Calculated properties

Al2 Nb1 Ru4 Ti1 (No. 25) by PBEsol -> bulk modulus 211 GPa